Calculated properties

[PBEsol] MoCo8 (space group I4/mmm, #139), (101) slab, d_slab = 12.7 Å (remark: doubtful): work function Φ = 4.66 eV
[optPBE-vdW] Ti2Pd, (101) film, about 12 Å thick, with Bi for the outermost Ti: work function Φ = 4.50 eV
[HISS] Y6AsSb5 (space group C2/m, #12), (010) slab, d_slab = 19.3 Å: work function Φ = 4.25 eV
[HSE06] TiPdAl (space group P6_3/mmc, #194), (10-10) slab, d_slab = 7.7 Å: work function Φ = 4.82 eV
[HSE06] Ta4WRu, (110) thin film, ca. 9 Å thick, outermost ruthenium exchanged for osmium: work function Φ = 4.73 eV
[PBEsol] TaPd3 (space group Pmmn, #59), (001) slab, d_slab = 9.7 Å: work function Φ = 4.93 eV
[r2SCAN] TiMo2 (space group P-3m1, #164), (10-10) slab, d_slab = 7.6 Å: work function Φ = 3.96 eV
[HSE06] CaFeC (space group P4/nmm, #129), (101) slab, d_slab = 12.6 Å: work function Φ = 3.83 eV
[HSE06] Cu3Sn, (001) film, about 10 Å thick: work function Φ = 4.37 eV
[HSE06] Hf2Si, (100) film, about 10 Å thick (remark: doubtful: this k-mesh is coarse for a metal): work function Φ = 2.93 eV
[HSE06] FeCo3Ni8 (space group P-31m, #162), (10-10) slab, d_slab = 3.7 Å (remark: doubtful: the cells may be in different spin or electronic states, so their differences needn't come from the stated change): work function Φ = 4.18 eV
[HISS] Ca5Au4Ge (space group P4/mmm, #123), (110) slab, d_slab = 7.5 Å: work function Φ = 2.93 eV
[r2SCAN+D3(BJ)] TiMoSn (space group I4/mmm, #139), (110) slab, d_slab = 4.4 Å: work function Φ = 4.17 eV
[LDA] La3Pd, (100) film, about 7 Å thick: work function Φ = 3.16 eV
[r2SCAN] HfNbMn2 (space group P4/mmm, #123), (110) slab, d_slab = 6.5 Å (remark: doubtful): work function Φ = 4.43 eV
[optPBE-vdW] Rh8Sn (space group I4/mmm), (110) surface, 11.5 Å film: work function Φ = 5.17 eV
[r2SCAN+D3(BJ)+SOC] BaZn2Al5 (space group Immm), (100) surface, 10.6 Å film: work function Φ = 3.64 eV
[PBEsol] CaRu2CP (space group Cmcm, #63), (100) slab, d_slab = 5.7 Å: work function Φ = 4.06 eV
[PBEsol] Rh2Sb (space group Pnma, #62), (100) slab, d_slab = 11.4 Å: work function Φ = 4.45 eV
[PBEsol] Ca4AgCuN2 (space group Amm2, #38), (010) slab, d_slab = 5.3 Å: work function Φ = 3.02 eV
[BEEF-vdW] TiCoPtGa, (100) thin film, ca. 10 Å thick, outermost gallium exchanged for lead: work function Φ = 4.35 eV
[r2SCAN+SOC] LaPtBN (space group P4/nmm, #129), (100) slab, d_slab = 3.8 Å: work function Φ = 2.82 eV
[LDA] TiGa (space group I4_1/amd, #141), (001) slab, d_slab = 19.2 Å: work function Φ = 3.92 eV
[HSE06] Nb8Mo (space group I4/mmm), (110) surface, 13.8 Å film: work function Φ = 4.66 eV
[BLYP] PtCu3 (space group P63/mmc), (0001) surface, 6.3 Å film (remark: doubtful): work function Φ = 4.85 eV
[PBEsol] IrGa2O6, (010) thin film, film thickness ~10 Å, plane indexed on the ordered lattice: work function Φ = 6.65 eV
[HSE06] La2AuGe (space group Fm-3m, #225), (110) slab, d_slab = 10.5 Å: work function Φ = 2.94 eV
[LDA] Ca8Mg2Rh (space group C2/m), (001) surface, 6.7 Å film: work function Φ = 2.05 eV
[HSE03] MgLaIrSi2 (space group I-4m2, #119), (100) slab, d_slab = 6.2 Å: work function Φ = 3.71 eV
[r2SCAN+rVV10] Zr4NiGa (space group I422, #97), (100) slab, d_slab = 13.3 Å: work function Φ = 3.14 eV
[HSE06] YCuP, (11-20) thin film, about 8 Å thick, orientation given in the ordered crystal's axes, with silver in place of the outermost copper: work function Φ = 4.24 eV
[vdW-DF3-opt2] MoPd3 (space group I4/mmm, #139), (100) slab, d_slab = 7.7 Å: work function Φ = 5.22 eV